Task: estimate the r2SCAN+rVV10 result for Bi_2 on the Ru(0001) surface with θ_H = 1 ML in fcc hollows (most favorable adsorption geometry found, cluster unreacted with the surface) (remark: this method missed its lab check; includes the adatoms' reaction with the surface's H).
Answer: E_b/n relative to isolated adatoms (positive = attractive) -0.05 eV and single-atom removal energy, referenced to an isolated adatom on the surface -0.10 eV

Q: What does PBEsol give for a supported Nb_6 cluster on bare ZrN(100) (most favorable adsorption geometry found, cluster unreacted with the surface) (remark: the same calculation in r2SCAN+rVV10 missed its lab check)?
A: The E_b/n relative to isolated adatoms (positive = attractive) is 1.84 eV, the single-atom removal energy, referenced to an isolated adatom on the surface is 2.72 eV, the energy per metal atom referenced to the bulk phase of the metal is 1.31 eV, the E_4 + E_2 − E_N (adsorbed clusters, N the total number of atoms) is 1.71 eV and the E_3 + E_3 − E_N (adsorbed clusters, N the total number of atoms) is 3.62 eV.

Task: estimate the HSE06+D3(BJ)//r2SCAN+rVV10 result for a cluster of 6 Mg atoms on Si(111) with each top Si atom bonded to one CH3 (most favorable adsorption geometry found, cluster unreacted with the surface) (remark: the same calculation in r2SCAN+rVV10 missed its lab check; a larger cell may hold a lower, longer shape; the heaped form may be barely stable, or a saddle).
Answer: E_b/n relative to isolated adatoms (positive = attractive) 0.30 eV, average energy per atom needed to remove all atoms of the cluster from the surface to vacuum as free atoms 0.52 eV and E_4 + E_2 − E_N (adsorbed clusters, N the total number of atoms) 0.58 eV

Task: estimate the HSE06+D3(BJ)//r2SCAN+rVV10 result for a supported Sb_4 cluster on bare MgO(100) (most favorable adsorption geometry found, cluster unreacted with the surface) (remark: the same calculation in r2SCAN+rVV10 missed its lab check).
Answer: E_b/n relative to isolated adatoms (positive = attractive) 1.72 eV, average energy per atom needed to remove all atoms of the cluster from the surface to vacuum as free atoms 2.61 eV and E_2 + E_2 − E_N (adsorbed clusters, N the total number of atoms) 2.61 eV

Q: What does r2SCAN+rVV10 give for a 3-atom Mg cluster on bare AlN(10-10) (lowest form found, unreacted with the surface) (remark: this method missed its lab check)?
A: The E_b/n relative to isolated adatoms (positive = attractive) is 0.06 eV, the energy per metal atom referenced to the bulk phase of the metal is 0.22 eV and the average energy per atom needed to remove all atoms of the cluster from the surface to vacuum as free atoms is 1.60 eV.

Task: estimate the r2SCAN+rVV10 result for Al_3 on single-layer MoTe2 (most favorable adsorption geometry found, cluster unreacted with the surface) (remark: this method missed its lab check).
Answer: E_b/n relative to isolated adatoms (positive = attractive) 0.45 eV, single-atom removal energy, referenced to an isolated adatom on the surface 1.00 eV, energy per metal atom referenced to the bulk phase of the metal 1.85 eV and average energy per atom needed to remove all atoms of the cluster from the surface to vacuum as free atoms 1.89 eV

Q: What does r2SCAN+rVV10 give for Mg_6/h-BN monolayer (most favorable adsorption geometry found, cluster unreacted with the surface) (remark: this method missed its lab check; a larger cell may hold a lower, longer shape)?
A: The E_b/n relative to isolated adatoms (positive = attractive) is 0.43 eV, the single-atom removal energy, referenced to an isolated adatom on the surface is 0.56 eV, the energy per metal atom referenced to the bulk phase of the metal is 1.25 eV, the average energy per atom needed to remove all atoms of the cluster from the surface to vacuum as free atoms is 0.57 eV, the E_4 + E_2 − E_N (adsorbed clusters, N the total number of atoms) is 0.85 eV and the E_3 + E_3 − E_N (adsorbed clusters, N the total number of atoms) is 1.32 eV.

Q: What does rev-vdW-DF2 give for a 3-atom Sn cluster on bare GaAs(110) (lowest form found, unreacted with the surface) (remark: the same calculation in r2SCAN+rVV10 missed its lab check; the flat form isn't level)?
A: The E_b/n relative to isolated adatoms (positive = attractive) is 0.23 eV and the single-atom removal energy, referenced to an isolated adatom on the surface is 0.34 eV.

Q: What does r2SCAN+rVV10 give for a supported Nb_2 cluster on the θ-TaN(0001) surface with a complete NH layer in the next N positions (most favorable adsorption geometry found, cluster unreacted with the surface) (remark: this method missed its lab check; rests on an intact structure that is metastable against reacting with the surface; the program warned about an electronic state; the slab's magnetism may be an artefact; an idealized termination)?
A: The E_b/n relative to isolated adatoms (positive = attractive) is -0.29 eV, the single-atom removal energy, referenced to an isolated adatom on the surface is -0.57 eV, the energy per metal atom referenced to the bulk phase of the metal is 1.92 eV and the average energy per atom needed to remove all atoms of the cluster from the surface to vacuum as free atoms is 4.84 eV.

Q: What does RPBE give for a supported Bi_3 cluster on bare RuO2(110) (most favorable adsorption geometry found, cluster unreacted with the surface) (remark: the same calculation in r2SCAN+rVV10 missed its lab check; the slab's magnetism may be an artefact)?
A: The E_b/n relative to isolated adatoms (positive = attractive) is 0.49 eV, the single-atom removal energy, referenced to an isolated adatom on the surface is 0.38 eV and the average energy per atom needed to remove all atoms of the cluster from the surface to vacuum as free atoms is 2.20 eV.

Task: estimate the HSE06+D3(BJ)//r2SCAN+rVV10 result for the Mn_2 cluster on a 1T-SnS2 monolayer (lowest energy found, reactions with the surface allowed) (remark: the same calculation in r2SCAN+rVV10 missed its lab check; an atom lies within the surface; it reacts with the surface, and a lower structure may well be missing).
Answer: E_b/n relative to isolated adatoms (positive = attractive) -0.30 eV and average energy per atom needed to remove all atoms of the cluster from the surface to vacuum as free atoms 2.73 eV

Task: estimate the PBEsol result for a 4-atom Mo cluster on hydroxylated monoclinic HfO2(-111), with 2.3 terminal OH and 2.3 bridging OH per nm² (most favorable adsorption geometry found, cluster unreacted with the surface) (remark: the same calculation in r2SCAN+rVV10 missed its lab check; the intact adatom is only metastable; rests on an intact structure that is metastable against reacting with the surface; a cluster reacted with the surface in this method).
Answer: E_b/n relative to isolated adatoms (positive = attractive) 2.33 eV

Task: estimate the r2SCAN+rVV10 result for a 3-atom Sb cluster on Cu(100) (lowest form found, unreacted with the surface) (remark: this method missed its lab check).
Answer: E_b/n relative to isolated adatoms (positive = attractive) 0.01 eV, single-atom removal energy, referenced to an isolated adatom on the surface -0.09 eV and average energy per atom needed to remove all atoms of the cluster from the surface to vacuum as free atoms 3.83 eV

Task: estimate the r2SCAN+rVV10 result for the Zn_2 cluster on H-terminated 4H-SiC(0001) (one H per top-layer Si atom) (most favorable adsorption geometry found, cluster unreacted with the surface) (remark: this method missed its lab check).
Answer: E_b/n relative to isolated adatoms (positive = attractive) 0.07 eV, single-atom removal energy, referenced to an isolated adatom on the surface 0.14 eV, energy per metal atom referenced to the bulk phase of the metal 1.53 eV and average energy per atom needed to remove all atoms of the cluster from the surface to vacuum as free atoms 0.16 eV

Task: estimate the PBEsol result for 4-atom Sn nucleus on a substrate-free MoS2 monolayer with one S vacancy for every 16 top S sites (most favorable adsorption geometry found, cluster unreacted with the surface) (remark: the same calculation in r2SCAN+rVV10 missed its lab check; each separated part has a vacancy of its own; the flat form isn't level).
Answer: E_b/n relative to isolated adatoms (positive = attractive) -0.44 eV, single-atom removal energy, referenced to an isolated adatom on the surface -0.45 eV and E_2 + E_2 − E_N (adsorbed clusters, N the total number of atoms) -0.95 eV

Q: What does r2SCAN+rVV10 give for a 4-atom Pd cluster on bare wurtzite ZnO(10-10) (lowest form found, unreacted with the surface) (remark: this method missed its lab check)?
A: The E_b/n relative to isolated adatoms (positive = attractive) is 0.81 eV, the single-atom removal energy, referenced to an isolated adatom on the surface is 1.24 eV, the average energy per atom needed to remove all atoms of the cluster from the surface to vacuum as free atoms is 3.03 eV and the E_2 + E_2 − E_N (adsorbed clusters, N the total number of atoms) is 1.84 eV.